DFT results

At the r2SCAN+rVV10 level, pseudomorphic V on Ir(100) (3 monolayers) shows a work function of 3.70 eV, a shortest interfacial bond length to substrate Ir of 2.58 Å, a layer-resolved Hirshfeld spin moment per atom of the top layer, absolute value of 1.79 μ_B and a d-band center of the top layer relative to the Fermi level of 0.62 eV.
At the r2SCAN + Boltzmann transport with a constant relaxation time level, B2 AuCd (r2SCAN lattice parameters and atomic positions) (remark: this method missed its lab check on Hall coefficients for a constant mean free path; the lattice has imaginary phonons at 295 K in one or more functionals; the mean Hall coefficient's sign depends on the scattering that is assumed) shows an ordinary low-field Hall coefficient R$_H$ at 295 K (negative for electrons) of -0.064 ×10⁻¹⁰ m³/C.
According to ωB97M-V//ωB97X-D3(BJ), the gas-phase dissociative electron attachment e⁻ + SiMe(OMe)3 → SiMe(OMe)2⁻ + OCH3 (remark: not checked against measurements) has a thermodynamic threshold energy at 0 K of 4.04 eV.
According to GGA-PBEsol, the band of the twist of NH2 bonded to two Si (mixed with the Mo-N stretch of N bonded to Mo and Si; the higher in wavenumber of 2 such; one mode per cell) at the reacting site after the step N-MoF5* + N2H4 → N-MoF4(NHNH2)* + HF (earlier: MoF6 binds at N-H and loses F as HF; one surface proton had also moved) on β-Si3N4(0001) with 6.0 NH2 and 6.0 NH per nm² (1.5 nm² cell) (remark: not checked against measurements; the product may have lower forms) has a per-cell infrared absorption intensity for light polarized normal to the surface of 31 km/mol.
At the r2SCAN on r2SCAN+rVV10 geometries level, a free-standing (-111) film of 5 cation layers cut from monoclinic (P21/c) ZrO2 (with 1 × (3 O replaced by 2 N) on each face per 44 Å² cell) (remark: not checked against measurements) shows a γ$_{surf}$ (mean of both faces, relative to the crystal and free NH3 and H2O at 0 K) of 3.07 J m⁻², an E − E$_{ref}$ (ref.: bulk monoclinic P21/c with isolated NH$_3$ and H$_2$O at 0 K) of 850.8 meV per cation, a reaction energy ΔE of the bare slab with NH$_3$, giving off H$_2$O, per 3 O removed and 2 N incorporated (ΔE < 0 favourable) of 5.350 eV and a vacuum-level difference ΔE$_{vac}$ between the two sides (absolute value) of 0.01 eV.
At the PBE0-D3(BJ)/SMD//B3LYP-D4 with no outer waters level, the aqueous conversion of [Ga(CHN4)(H2O)5]²⁺ (octahedral, singlet, ligand bound by 1 ring N) to [Ga(CH2N4)(OH)(H2O)4]²⁺ (octahedral, singlet, ligand bound by 1 ring N, protonated at ring N) (balanced by liquid water; ligand, in any protonation state: tetrazolate) (remark: not checked against measurements) shows a ΔG°(25 °C) of 0.4 kJ/mol.
At the r2SCAN meta-GGA level, an O atom (bonded to 1 In, 1 Ga and 1 Zn; 3.54 Å from the defect) at interstitial H (charge +1; as a hydroxyl; nearest metals Ga at 2.5 Å, Zn at 2.5 Å, Zn at 2.7 Å, Ga at 2.8 Å and Ga at 3.0 Å) in a-InGaZnO$_4$ (remark: such values missed their lab check; a learned potential made the glass; includes a lasting rearrangement of the glass) shows a ¹⁷O C_Q of 5.60 MHz and an EFG tensor asymmetry of 0.88.
According to transition-state theory on optB88-vdW//r2SCAN+rVV10, the reaction C2F3O2* → C2F3O* + O* at a full inhibitor layer of CF3COOH (bound by CF3COOH → C2O2F3* + ½ H2; 6.3 per nm²) on clean (0001) surface of ruthenium (simulation cell cross-section 1.57 nm²) (remark: r2SCAN+rVV10 missed its lab check on layers' densities and losses) has an Arrhenius activation energy of the forward reaction at 250 °C of 1.28 eV, a base-10 logarithm of the forward rate constant in s⁻¹ at 250 °C of 0.8 and a log10 of the forward rate per site in s⁻¹ at 250 °C, ignoring the reverse reaction of 0.8.